First-principles data

| Crystal | Space group | System | Method | Result |
|---|---|---|---|---|
| Sc4RuCo | I422, tetragonal | (1 0 0) face, 12.5 Å slab | PBEsol | surface energy γ 1.4 J/m^2 |
| AgCu4Zn5 | P4/mmm, tetragonal | - | PET-OMAD-S (machine-learned potential) | average volume per atom 13 Å³/atom |
| Ca6AuAg | I4/mmm | neutral Ca vacancy (13-fold site), 32-atom cell, from the pure elements | r2SCAN | formation energy E_f 1.4 eV |
| CaNi2In2 | C2/m | (001) surface, 9.7 Å film | r2SCAN | workfunction 4.1 eV |
| InAl3P2As2 | Cm, monoclinic | antimony incorporated on the phosphorus sublattice (next to 3 Al and 1 In), 1 of 8 replaced | r2SCAN | substitution energy 1.0 eV |
| Zn4SSe3 | Cm, monoclinic | - | HSE06 | min. internuclear distance 2.355 Å |
| Hf3TiMo4N4 | I4mm, tetragonal | - | r2SCAN+D3(BJ)-ATM | mean density of states in a window of roughly ±0.4 eV centred on EF 0.433 states/eV per atom; formation energy referenced to the P4/nmm phases of HfMoN and TiMoN 13.37 meV per atom |
| FeAlSi | I4mm | - | r2SCAN | lattice constant a 3.048 Å; unit-cell edge length c 7.779 Å |